| Compound | Symmetry | System | Functional | Density of states within about 0.4 eV of the Fermi level [states/eV per atom] |
|---|---|---|---|---|
| MoB | #15 | substitutional Mg impurity at the Mo site, 1 in 14 | PBEsol | 0.412 |
| SnTiS2Se2 | #44 | - | r2SCAN | 0.192 |